Calculated properties

crystal & space group & system & theory & result \\
\hline
C16 Zr₂Ni & - & - & r²SCAN+rVV10 & DOS near E_F (about ±0.4 eV) 1.029 states/eV per atom \\
monoclinic InGa₄AlN₆(010) slab & Cm, No. 8 & 4.9 Å thick & r²SCAN+D3(BJ)-ATM & electron affinity (EA) 4.30 eV \\
Ru & Fm-3m & (001) surface, 3.8 Å film & EAM (force field) & specific surface energy 2.89 J m⁻² \\
trigonal CuGaSe₂ & P3m1, No. 156 & zinc-for-gallium substitution, 1 of 9 replaced & GGA-PBEsol & substitutional energy -0.68 eV \\